Relaxed structures from a DFT study of Si on C's site near the interface of SiO2 on the polar faces of 4H-SiC (model 3)

They can include metastable forms and reference structures, such as a clean host or a free molecule. Learned potentials proposed many of the starting structures, and made any amorphous part.

A periodic cell (C90H8O62Si120, charge +2), relaxed in r2SCAN:
280
Lattice="11.0972 0 0 -0.4268 11.089 0 -0.2774 0.1456 26.3739" pbc="T T T"
C 4.13 4.504 0.592
C 3.28 7.494 0.581
C 0.036 0.056 0.724
C 8.031 0.793 0.652
C 5.031 1.533 0.675
C 1.966 2.177 0.716
C 10.132 3.014 0.708
C 7.139 3.77 0.659
C 1.161 5.223 0.723
C 6.314 6.715 0.741
C 5.511 9.652 0.659
C 9.301 5.97 0.776
C 0.335 8.177 0.767
C 8.509 8.989 0.796
C 2.418 10.426 0.806
Si 3.723 2.765 1.215
Si 9.761 1.268 1.255
Si 6.74 2.036 1.287
Si 0.719 3.507 1.32
Si 8.846 4.249 1.303
Si 5.854 4.989 1.286
Si 2.87 5.747 1.251
Si -0.106 6.46 1.349
Si 8.028 7.211 1.32
Si 5.016 7.95 1.286
Si 4.196 10.894 1.262
Si 2.024 8.66 1.357
Si 10.223 9.449 1.386
Si 7.171 10.193 1.352
Si 1.607 0.546 1.606
C 3.721 2.765 3.144
C 9.73 1.279 3.182
C 6.727 2.025 3.18
C 0.75 3.5 3.209
C 8.857 4.239 3.198
C 5.861 4.985 3.178
C 2.886 5.736 3.163
C -0.094 6.463 3.233
C 8.018 7.221 3.209
C 5.012 7.946 3.183
C 2.04 8.675 3.241
C 7.166 10.167 3.225
C 4.169 10.894 3.179
C 10.177 9.429 3.264
C 1.613 0.547 3.391
Si 6.299 0.304 3.83
Si 8.436 2.514 3.82
Si 5.437 3.261 3.8
Si 2.46 4.008 3.812
Si 10.563 4.742 3.844
Si 7.576 5.481 3.819
Si 4.585 6.221 3.815
Si 6.724 8.437 3.832
Si 3.744 9.175 3.843
Si 3.344 1.053 3.866
Si 0.307 1.797 3.891
Si 1.611 6.949 3.855
Si 9.723 7.7 3.862
Si 0.764 9.89 3.931
Si 8.876 10.657 3.857
C 6.299 0.297 5.727
C 8.436 2.515 5.721
C 5.441 3.259 5.702
C 2.462 4.004 5.718
C 10.574 4.742 5.739
C 7.58 5.479 5.717
C 4.587 6.22 5.715
C 1.612 6.956 5.75
C 6.723 8.43 5.726
C 3.739 9.177 5.741
C 3.328 1.047 5.754
C 0.321 1.79 5.77
C 9.719 7.699 5.754
C 0.759 9.905 5.804
C 8.869 10.65 5.751
Si 6.721 2.025 6.334
Si 8.865 4.245 6.342
Si 5.868 4.986 6.33
Si 1.612 0.556 6.394
Si 9.713 1.287 6.37
Si 3.741 2.773 6.352
Si 0.759 3.514 6.37
Si 2.889 5.723 6.363
Si -0.095 6.469 6.374
Si 8.008 7.203 6.354
Si 5.017 7.94 6.354
Si 2.041 8.674 6.395
Si 10.143 9.417 6.401
Si 7.156 10.151 6.356
Si 4.17 10.896 6.369
C 9.715 1.284 8.248
C 6.715 2.023 8.219
C 3.73 2.77 8.236
C 8.873 4.252 8.227
C 5.865 4.989 8.219
C 8.011 7.206 8.242
C 5.012 7.939 8.243
C 7.155 10.144 8.245
C 1.603 0.557 8.293
C 0.76 3.512 8.26
C 2.881 5.727 8.262
C -0.095 6.48 8.268
C 2.03 8.681 8.286
C 10.142 9.421 8.294
C 4.158 10.894 8.256
Si 8.004 0.787 8.844
Si 7.159 3.756 8.822
Si 10.987 0.059 8.922
Si 4.999 1.537 8.864
Si 2.039 2.285 8.914
Si 10.148 3.007 8.867
Si 4.161 4.479 8.864
Si 1.168 5.235 8.896
Si 9.296 5.982 8.874
Si 6.305 6.715 8.855
Si 3.311 7.453 8.9
Si 0.328 8.198 8.938
Si 8.44 8.918 8.91
Si 5.443 9.663 8.873
Si 2.455 10.404 8.914
C 7.992 0.781 10.713
C 7.165 3.76 10.689
C 6.309 6.719 10.738
C 10.974 0.068 10.835
C 4.984 1.537 10.755
C 2.039 2.29 10.832
C 10.149 2.998 10.751
C 4.157 4.473 10.758
C 1.149 5.237 10.797
C 9.306 5.991 10.766
C 3.304 7.462 10.81
C 8.444 8.911 10.828
C 5.439 9.661 10.761
C 2.445 10.409 10.819
C 0.329 8.216 10.867
Si 6.712 2.032 11.272
Si 8.882 4.253 11.312
Si 5.877 4.991 11.299
Si 1.593 0.563 11.443
Si 9.653 1.298 11.406
Si 0.735 3.508 11.435
Si 2.873 5.712 11.361
Si 8.007 7.168 11.434
Si 5.031 7.935 11.388
Si 7.149 10.158 11.372
Si 4.163 10.894 11.395
Si 3.747 2.774 11.484
Si -0.101 6.49 11.463
Si 2.037 8.698 11.5
Si 10.134 9.444 11.51
C 6.711 2.013 13.08
C 8.929 4.252 13.139
C 5.908 4.965 13.114
C 7.148 10.159 13.24
C 1.584 0.603 13.331
C 9.579 1.297 13.314
C 0.671 3.462 13.334
C 5.089 7.951 13.265
C 4.192 10.875 13.286
C -0.133 6.51 13.386
C 7.99 7.123 13.369
C 3.802 2.723 13.491
C 2.057 8.778 13.457
C 10.127 9.472 13.478
Si 2.865 5.674 13.674
Si 6.319 0.359 13.774
Si 0.167 1.758 13.861
Si 8.279 2.652 13.854
Si 5.654 3.3 13.918
Si 10.519 4.758 13.929
Si 7.575 5.252 13.906
Si 6.768 8.449 13.857
Si 3.347 0.972 13.961
Si 4.956 6.256 14
Si 9.638 7.713 14.037
Si 3.859 9.172 13.999
Si 8.757 10.695 14.004
Si 0.754 10.036 14.081
Si 1.377 7.239 14.244
Si 2.29 3.628 14.257
C 7.186 3.716 15.119
O 6.434 0.602 15.384
O -0.054 1.726 15.468
H 9.614 7.67 15.513
O 6.734 8.436 15.481
O 3.354 0.782 15.586
O 10.295 4.832 15.557
O 5.428 6.05 15.554
O 4.212 9.13 15.627
O 8.442 10.745 15.631
O 0.946 10.207 15.717
O 1.958 3.311 15.841
O 1.241 7.453 15.859
H 7.208 3.711 16.205
Si 7.533 0.1 16.468
Si 5.57 8.847 16.539
Si 0.818 2.416 16.635
Si 1.918 11.154 16.64
O 3.238 6.142 16.911
Si 4.828 6.182 17.055
Si 10.581 4.805 17.158
Si 1.802 6.765 17.231
O 6.279 10.07 17.319
O 1.513 1.218 17.436
O 7.914 1.29 17.466
O -0.197 3.265 17.555
O 0.84 5.545 17.567
O 5.286 7.646 17.581
O 2.725 10.433 17.82
O 5.331 4.958 17.939
O 9.425 5.551 18.001
O 1.869 7.682 18.548
Si 7.576 1.735 18.969
O 6.969 3.232 18.968
Si 5.655 4.121 19.28
Si 2.59 10.48 19.443
Si 9.63 6.245 19.474
O 10.515 7.618 19.459
O 6.526 0.722 19.693
O 4.423 3.157 19.68
O 8.964 1.71 19.801
Si 0.916 8.159 19.79
O 1.171 9.766 19.846
O 3.85 9.583 19.932
O 8.157 6.612 19.996
O 3.06 0.897 20.056
O 10.406 5.125 20.368
O 5.965 5.18 20.455
O 5.884 7.84 20.521
Si 3.821 2.133 20.794
Si 6.774 6.531 20.824
Si 4.79 8.906 21.058
Si 6.277 0.587 21.305
O 1.328 7.589 21.25
Si 9.03 1.72 21.41
O 5.004 1.496 21.698
O 5.606 10.137 21.748
O 2.892 2.99 21.796
O 9.387 3.2 21.914
Si 10.355 4.488 21.854
O 10.117 0.67 21.98
O 7.593 1.228 22.001
O 2.811 5.664 22.109
O 3.817 8.104 22.064
Si 2.48 7.239 22.33
O 7.143 6.427 22.399
O 0.692 4.127 22.473
Si 2.294 4.223 22.643
O 9.68 5.603 22.79
O 8.746 9.635 23.241
Si 8.29 6.018 23.448
Si 9.502 11.059 23.415
O 2.021 7.569 23.887
O -0.121 11.022 24.089
O 2.71 4.179 24.228
O 8.687 7.289 24.348
Si 8.064 8.749 24.411
O 9.044 0.828 24.457
O 7.8 4.916 24.498
O 6.457 8.622 24.514
O 5.295 4.137 24.594
O 7.158 2.436 24.651
O 3.958 9.119 24.683
O 5.962 11.111 24.651
O 4.105 6.41 24.76
Si 3.185 7.728 25.047
Si 3.932 4.825 25.094
Si 7.601 0.994 25.165
Si 6.775 3.885 25.174
Si 5.39 9.681 25.17
Si 0.808 0.393 25.537
O 1.382 1.965 25.696
O 8.537 9.463 25.78
O 1.761 10.584 25.776
H 4.761 1.662 25.95
H 9.885 3.186 25.983
H 0.833 5.362 25.998
H 6.054 6.861 26.019
H 0.053 8.331 26.042
H 9.059 6.131 26.062

A periodic cell (C90H8O62Si120), relaxed in r2SCAN:
280
Lattice="11.0972 0 0 -0.4268 11.089 0 -0.2774 0.1456 26.3739" pbc="T T T"
C 4.128 4.5 0.599
C 3.277 7.488 0.585
C 0.037 0.058 0.73
C 8.031 0.793 0.657
C 5.029 1.531 0.684
C 1.959 2.19 0.736
C 10.13 3.018 0.714
C 7.137 3.77 0.666
C 1.156 5.226 0.731
C 6.314 6.714 0.747
C 5.51 9.65 0.664
C 9.3 5.971 0.783
C 0.333 8.178 0.776
C 8.51 8.992 0.808
C 2.414 10.414 0.823
Si 3.716 2.756 1.223
Si 9.771 1.269 1.259
Si 6.738 2.032 1.296
Si 0.727 3.503 1.321
Si 8.851 4.247 1.31
Si 5.853 4.987 1.294
Si 2.867 5.742 1.256
Si 8.031 7.21 1.328
Si 5.015 7.946 1.292
Si 4.188 10.889 1.266
Si -0.103 6.461 1.356
Si 2.029 8.663 1.361
Si 10.23 9.452 1.391
Si 7.173 10.191 1.358
Si 1.624 0.549 1.603
C 9.729 1.281 3.185
C 6.726 2.026 3.185
C 3.721 2.765 3.151
C 0.747 3.503 3.215
C 8.855 4.241 3.203
C 5.859 4.985 3.183
C 2.884 5.734 3.167
C -0.097 6.464 3.239
C 8.017 7.222 3.214
C 5.009 7.946 3.187
C 2.038 8.67 3.248
C 7.164 10.169 3.229
C 4.167 10.892 3.182
C 10.176 9.431 3.269
C 1.613 0.547 3.393
Si 6.299 0.303 3.835
Si 8.438 2.513 3.824
Si 5.436 3.26 3.806
Si 2.458 4.005 3.816
Si 10.565 4.74 3.848
Si 7.577 5.48 3.824
Si 4.583 6.219 3.821
Si 6.723 8.437 3.835
Si 3.742 9.174 3.848
Si 3.342 1.052 3.871
Si 0.31 1.797 3.892
Si 1.61 6.948 3.861
Si 9.726 7.701 3.866
Si 0.766 9.891 3.932
Si 8.879 10.658 3.859
C 6.298 0.298 5.729
C 8.435 2.516 5.723
C 5.44 3.26 5.706
C 2.461 4.004 5.722
C 10.572 4.743 5.743
C 7.578 5.48 5.72
C 4.585 6.22 5.718
C 6.721 8.432 5.728
C 3.738 9.178 5.744
C 3.327 1.048 5.758
C 0.32 1.791 5.772
C 1.61 6.955 5.755
C 9.718 7.699 5.757
C 0.759 9.906 5.805
C 8.868 10.652 5.752
Si 6.72 2.027 6.338
Si 8.864 4.247 6.347
Si 5.866 4.988 6.337
Si 1.609 0.558 6.396
Si 9.712 1.29 6.372
Si 3.739 2.776 6.358
Si 0.757 3.517 6.375
Si 2.886 5.724 6.37
Si -0.098 6.47 6.38
Si 8.006 7.204 6.357
Si 5.014 7.941 6.358
Si 2.038 8.675 6.4
Si 10.141 9.419 6.402
Si 7.154 10.152 6.358
Si 4.169 10.898 6.374
C 9.715 1.286 8.248
C 6.716 2.024 8.22
C 3.73 2.771 8.239
C 8.872 4.252 8.228
C 5.864 4.988 8.222
C 8.009 7.207 8.241
C 5.009 7.939 8.245
C 7.154 10.145 8.244
C 1.603 0.559 8.292
C 0.761 3.515 8.263
C 2.88 5.727 8.266
C -0.096 6.481 8.27
C 2.03 8.682 8.288
C 10.141 9.423 8.293
C 4.158 10.895 8.257
Si 8.004 0.788 8.845
Si 7.158 3.756 8.826
Si 10.986 0.061 8.922
Si 4.999 1.538 8.868
Si 2.038 2.288 8.917
Si 10.148 3.009 8.87
Si 4.158 4.483 8.875
Si 1.167 5.239 8.905
Si 9.293 5.984 8.877
Si 6.302 6.715 8.858
Si 3.306 7.454 8.909
Si 0.326 8.2 8.94
Si 8.438 8.919 8.91
Si 5.442 9.663 8.875
Si 2.453 10.406 8.916
C 7.996 0.78 10.711
C 7.167 3.758 10.689
C 6.306 6.717 10.737
C 10.976 0.069 10.832
C 4.987 1.534 10.755
C 2.041 2.292 10.832
C 10.152 2.999 10.751
C 4.157 4.474 10.767
C 1.151 5.242 10.804
C 9.304 5.992 10.764
C 3.3 7.461 10.815
C 8.443 8.911 10.824
C 5.439 9.658 10.76
C 2.445 10.41 10.816
C 0.326 8.218 10.865
Si 6.717 2.028 11.271
Si 8.886 4.253 11.313
Si 5.88 4.985 11.301
Si 1.595 0.566 11.443
Si 9.657 1.298 11.404
Si 0.741 3.512 11.437
Si 2.875 5.712 11.388
Si 8.004 7.166 11.433
Si 5.027 7.929 11.391
Si 7.15 10.156 11.369
Si 4.164 10.889 11.393
Si 3.753 2.771 11.487
Si -0.106 6.492 11.469
Si 2.034 8.701 11.505
Si 10.133 9.445 11.508
C 6.716 2.009 13.078
C 8.943 4.254 13.14
C 5.93 4.963 13.111
C 7.146 10.158 13.237
C 1.581 0.611 13.329
C 9.585 1.3 13.312
C 0.682 3.473 13.334
C 5.077 7.942 13.266
C 4.19 10.86 13.283
C -0.158 6.528 13.382
C 7.976 7.131 13.362
C 3.805 2.702 13.486
C 2.038 8.795 13.454
C 10.121 9.478 13.472
Si 2.863 5.688 13.713
Si 6.317 0.353 13.761
Si 0.179 1.77 13.849
Si 8.291 2.65 13.844
Si 6.756 8.44 13.842
Si 3.357 0.965 13.945
Si 5.661 3.295 13.903
Si 10.537 4.77 13.912
Si 7.583 5.247 13.889
Si 4.951 6.225 13.986
Si 9.631 7.709 14.013
Si 3.845 9.154 13.982
Si 8.76 10.694 13.989
Si 0.758 10.036 14.059
Si 2.326 3.631 14.236
Si 1.388 7.219 14.214
C 7.2 3.711 15.111
O 6.423 0.594 15.377
O -0.05 1.737 15.462
H 9.597 7.677 15.492
O 6.731 8.449 15.471
O 3.361 0.776 15.577
O 10.315 4.836 15.552
O 5.448 6.056 15.551
O 4.199 9.123 15.623
O 8.44 10.751 15.625
O 0.938 10.213 15.708
O 1.98 3.31 15.831
O 1.229 7.462 15.847
H 7.225 3.705 16.197
Si 7.526 0.093 16.45
Si 5.561 8.848 16.52
Si 0.838 2.423 16.614
Si 1.916 11.154 16.618
O 3.24 6.142 16.917
Si 4.832 6.187 17.034
Si 10.599 4.808 17.142
Si 1.8 6.779 17.202
O 6.271 10.068 17.314
O 1.521 1.22 17.427
O 7.902 1.28 17.462
O -0.167 3.272 17.552
O 0.839 5.567 17.581
O 5.286 7.649 17.576
O 2.721 10.436 17.811
O 5.331 4.965 17.936
O 9.433 5.536 18.001
O 1.873 7.695 18.532
Si 7.569 1.729 18.959
O 6.967 3.229 18.972
Si 5.654 4.126 19.269
Si 2.588 10.481 19.428
Si 9.641 6.237 19.465
O 10.522 7.613 19.46
O 6.515 0.724 19.692
O 4.424 3.161 19.68
O 8.955 1.7 19.799
Si 0.927 8.156 19.776
O 1.174 9.766 19.846
O 3.849 9.587 19.928
O 8.167 6.607 19.993
O 3.059 0.897 20.051
O 10.414 5.125 20.373
O 5.969 5.183 20.449
O 5.897 7.846 20.516
Si 3.816 2.135 20.788
Si 6.782 6.531 20.817
Si 4.794 8.906 21.049
O 1.342 7.587 21.24
Si 6.27 0.591 21.303
Si 9.025 1.714 21.408
O 4.996 1.496 21.698
O 5.605 10.139 21.742
O 2.884 2.991 21.788
O 9.391 3.195 21.906
Si 10.356 4.486 21.857
O 10.105 0.663 21.982
O 7.582 1.237 21.997
O 2.809 5.661 22.107
O 3.827 8.095 22.052
Si 2.486 7.239 22.329
O 7.145 6.424 22.393
O 0.691 4.127 22.479
Si 2.295 4.221 22.649
O 9.675 5.596 22.791
O 8.749 9.634 23.247
Si 9.501 11.062 23.427
Si 8.285 6.014 23.452
O 2.025 7.574 23.881
O -0.123 11.036 24.092
O 2.717 4.173 24.227
O 8.684 7.289 24.342
O 9.03 0.834 24.45
Si 8.064 8.751 24.42
O 7.795 4.908 24.493
O 6.457 8.622 24.511
O 5.295 4.144 24.598
O 7.145 2.433 24.655
O 3.965 9.11 24.679
O 5.96 11.107 24.654
O 4.093 6.406 24.757
Si 3.931 4.824 25.11
Si 3.181 7.729 25.06
Si 7.594 0.994 25.179
Si 6.771 3.883 25.189
Si 5.39 9.677 25.183
Si 0.823 0.398 25.547
O 1.364 1.972 25.689
O 8.535 9.464 25.784
O 1.745 10.551 25.771
H 4.758 1.66 25.959
H 9.885 3.188 25.989
H 0.826 5.368 26.006
H 6.053 6.859 26.026
H 9.061 6.13 26.069
H 0.056 8.333 26.052

A periodic cell (C90H8O62Si120), relaxed in r2SCAN:
280
Lattice="11.0972 0 0 -0.4268 11.089 0 -0.2774 0.1456 26.3739" pbc="T T T"
C 4.128 4.497 0.6
C 3.277 7.485 0.586
C 0.037 0.055 0.731
C 8.031 0.79 0.658
C 5.029 1.528 0.685
C 1.959 2.187 0.738
C 10.13 3.015 0.715
C 7.137 3.767 0.667
C 1.156 5.223 0.732
C 6.314 6.711 0.748
C 5.509 9.646 0.665
C 9.3 5.968 0.784
C 0.333 8.175 0.777
C 8.51 8.988 0.809
C 2.414 10.411 0.823
Si 3.716 2.753 1.224
Si 9.771 1.266 1.26
Si 6.737 2.029 1.297
Si 0.727 3.5 1.323
Si 8.85 4.244 1.311
Si 5.853 4.984 1.296
Si 2.867 5.739 1.258
Si 8.031 7.207 1.329
Si 5.015 7.943 1.293
Si 4.188 10.886 1.267
Si -0.103 6.458 1.357
Si 2.028 8.66 1.362
Si 10.23 9.449 1.392
Si 7.173 10.187 1.359
Si 1.624 0.546 1.603
C 9.728 1.278 3.186
C 6.726 2.023 3.186
C 3.721 2.762 3.153
C 0.746 3.5 3.216
C 8.855 4.238 3.204
C 5.859 4.982 3.184
C 2.884 5.731 3.168
C -0.097 6.461 3.24
C 8.016 7.219 3.216
C 5.009 7.943 3.188
C 2.038 8.668 3.249
C 7.163 10.166 3.229
C 4.167 10.889 3.183
C 10.176 9.428 3.27
C 1.613 0.545 3.394
Si 6.298 0.3 3.836
Si 8.438 2.51 3.825
Si 5.435 3.257 3.807
Si 2.457 4.002 3.817
Si 10.565 4.738 3.849
Si 7.577 5.477 3.825
Si 4.582 6.216 3.822
Si 6.723 8.434 3.836
Si 3.741 9.171 3.849
Si 3.342 1.049 3.872
Si 0.31 1.794 3.893
Si 1.61 6.945 3.862
Si 9.725 7.698 3.867
Si 0.766 9.888 3.933
Si 8.878 10.655 3.86
C 6.297 0.296 5.73
C 8.434 2.513 5.724
C 5.439 3.257 5.707
C 2.461 4.002 5.723
C 10.572 4.741 5.744
C 7.577 5.477 5.721
C 4.584 6.218 5.719
C 6.72 8.429 5.729
C 3.737 9.175 5.745
C 3.326 1.045 5.759
C 0.319 1.788 5.773
C 1.61 6.952 5.756
C 9.717 7.697 5.758
C 0.758 9.904 5.806
C 8.867 10.649 5.753
Si 6.72 2.024 6.339
Si 8.863 4.244 6.347
Si 5.865 4.985 6.338
Si 1.609 0.555 6.397
Si 9.712 1.287 6.373
Si 3.739 2.773 6.359
Si 0.757 3.514 6.375
Si 2.885 5.722 6.371
Si -0.099 6.467 6.38
Si 8.005 7.201 6.358
Si 5.013 7.938 6.359
Si 2.037 8.672 6.401
Si 10.141 9.416 6.403
Si 7.154 10.15 6.359
Si 4.168 10.895 6.375
C 9.714 1.283 8.249
C 6.715 2.021 8.221
C 3.73 2.769 8.24
C 8.871 4.249 8.229
C 5.863 4.985 8.223
C 8.008 7.204 8.242
C 5.009 7.936 8.246
C 7.153 10.142 8.245
C 1.603 0.556 8.293
C 0.76 3.512 8.264
C 2.88 5.725 8.267
C -0.097 6.478 8.271
C 2.029 8.679 8.289
C 10.141 9.42 8.294
C 4.157 10.892 8.258
Si 8.004 0.785 8.846
Si 7.157 3.753 8.827
Si 10.986 0.059 8.922
Si 4.998 1.536 8.869
Si 2.038 2.285 8.918
Si 10.147 3.006 8.871
Si 4.157 4.481 8.876
Si 1.166 5.236 8.906
Si 9.292 5.981 8.877
Si 6.301 6.713 8.859
Si 3.306 7.451 8.909
Si 0.325 8.198 8.941
Si 8.437 8.916 8.911
Si 5.441 9.66 8.876
Si 2.452 10.403 8.917
C 7.995 0.777 10.712
C 7.167 3.755 10.69
C 6.305 6.714 10.737
C 10.975 0.067 10.832
C 4.987 1.531 10.756
C 2.041 2.289 10.832
C 10.151 2.996 10.751
C 4.156 4.471 10.768
C 1.15 5.239 10.805
C 9.303 5.989 10.764
C 3.299 7.458 10.816
C 8.442 8.908 10.824
C 5.438 9.655 10.76
C 2.444 10.407 10.817
C 0.325 8.215 10.865
Si 6.717 2.025 11.271
Si 8.885 4.25 11.314
Si 5.88 4.982 11.301
Si 1.594 0.563 11.444
Si 9.657 1.296 11.405
Si 0.741 3.509 11.438
Si 2.874 5.709 11.389
Si 8.003 7.163 11.434
Si 5.027 7.926 11.392
Si 7.149 10.153 11.369
Si 4.164 10.886 11.394
Si 3.753 2.768 11.488
Si -0.107 6.49 11.469
Si 2.033 8.698 11.506
Si 10.132 9.443 11.509
C 6.716 2.006 13.079
C 8.943 4.251 13.141
C 5.93 4.96 13.111
C 7.146 10.155 13.237
C 1.581 0.608 13.33
C 9.585 1.297 13.312
C 0.681 3.47 13.335
C 5.077 7.939 13.267
C 4.19 10.857 13.284
C -0.159 6.525 13.382
C 7.976 7.128 13.362
C 3.805 2.699 13.486
C 2.038 8.792 13.454
C 10.12 9.475 13.473
Si 2.863 5.686 13.715
Si 6.317 0.35 13.762
Si 0.178 1.766 13.85
Si 8.29 2.647 13.844
Si 6.755 8.437 13.842
Si 3.357 0.962 13.946
Si 5.66 3.292 13.904
Si 10.536 4.767 13.912
Si 7.582 5.244 13.89
Si 4.951 6.222 13.987
Si 9.63 7.706 14.014
Si 3.845 9.151 13.983
Si 8.76 10.691 13.989
Si 0.758 10.033 14.06
Si 2.326 3.628 14.236
Si 1.387 7.216 14.214
C 7.2 3.708 15.112
O 6.424 0.592 15.378
O -0.05 1.733 15.463
H 9.595 7.675 15.493
O 6.731 8.446 15.472
O 3.361 0.772 15.578
O 10.316 4.833 15.552
O 5.451 6.051 15.551
O 4.199 9.12 15.624
O 8.441 10.746 15.625
O 0.938 10.209 15.708
O 1.981 3.305 15.832
O 1.223 7.459 15.847
H 7.224 3.701 16.198
Si 5.561 8.845 16.521
Si 7.101 11.178 16.451
Si 0.838 2.418 16.615
Si 1.916 11.15 16.619
O 3.24 6.145 16.906
Si 4.831 6.185 17.033
Si 10.602 4.804 17.142
Si 1.8 6.776 17.2
O 6.271 10.066 17.315
O 1.521 1.216 17.428
O 7.907 1.274 17.464
O -0.166 3.268 17.553
O 0.843 5.561 17.58
O 5.287 7.645 17.576
O 2.72 10.431 17.812
O 5.321 4.963 17.939
O 9.437 5.532 18.002
O 1.875 7.69 18.531
Si 7.57 1.726 18.959
O 6.964 3.225 18.965
Si 5.653 4.122 19.269
Si 2.59 10.476 19.429
Si 9.643 6.233 19.465
O 10.525 7.608 19.461
O 6.518 0.721 19.693
O 4.424 3.157 19.683
O 8.955 1.702 19.802
Si 0.93 8.15 19.777
O 1.177 9.76 19.849
O 3.852 9.583 19.928
O 8.168 6.603 19.992
O 3.06 0.892 20.052
O 10.413 5.12 20.375
O 5.972 5.177 20.449
O 5.898 7.84 20.515
Si 3.817 2.129 20.79
Si 6.784 6.526 20.817
Si 4.796 8.901 21.048
O 1.345 7.578 21.239
Si 6.273 0.586 21.304
Si 9.026 1.712 21.411
O 4.997 1.489 21.699
O 5.609 10.133 21.741
O 2.887 2.984 21.792
O 9.393 3.191 21.912
Si 10.357 4.482 21.859
O 10.106 0.658 21.982
O 7.584 1.233 21.999
O 2.814 5.655 22.108
O 3.829 8.09 22.052
Si 2.489 7.232 22.329
O 7.148 6.419 22.392
O 0.694 4.123 22.478
Si 2.298 4.216 22.65
O 9.678 5.592 22.795
O 8.751 9.63 23.248
Si 9.502 11.059 23.428
Si 8.286 6.01 23.453
O 2.027 7.568 23.88
O -0.123 11.034 24.093
O 2.717 4.17 24.229
O 8.684 7.285 24.343
Si 8.066 8.747 24.421
O 9.03 0.83 24.45
O 7.794 4.904 24.494
O 6.459 8.619 24.512
O 5.294 4.139 24.599
O 7.146 2.43 24.655
O 3.966 9.106 24.679
O 5.96 11.104 24.654
O 4.095 6.402 24.758
Si 3.931 4.82 25.111
Si 3.181 7.725 25.061
Si 7.594 0.991 25.18
Si 6.771 3.879 25.19
Si 5.39 9.674 25.184
Si 0.823 0.395 25.548
O 1.365 1.969 25.69
O 8.537 9.46 25.785
O 1.745 10.548 25.772
H 4.758 1.658 25.96
H 9.886 3.187 25.99
H 0.826 5.364 26.007
H 6.054 6.856 26.027
H 9.061 6.127 26.07
H 0.056 8.33 26.053
